Computed values

Q: What does binary-encounter-Bethe (BEB) theory on Hartree-Fock orbitals with an ωB97M-V threshold give for gaseous Cr(OAc)3 (name: tris(acetato)chromium) (remark: not checked against measurements)?
A: The total electron-impact ionization cross section at 10 eV is 0.00704 Å², the total electron-impact ionization cross section at 12 eV is 0.0602 Å², the total electron-impact ionization cross section at 15 eV is 0.827 Å², the total electron-impact ionization cross section at 20 eV is 4.46 Å², the total electron-impact ionization cross section at 30 eV is 11.7 Å² and the total electron-impact ionization cross section at 50 eV is 18.9 Å².

Q: What does optB88-vdW on rev-vdW-DF2 geometries give for an ordered monolayer of the amine C10H6F17N (R-NH2 → RNH2*, R = 1H,1H,2H,2H-perfluorodecyl) on unpassivated (110) face of rutile-structured SnO2 (molecules packed at 1.86 per nm², 2 to a cell) (remark: this kind of calculation missed its lab check; sensitive to the slab's thickness; such changes were mostly too negative)?
A: The change in work function on coating (the step in the vacuum level, with no band bending) is -1.31 eV.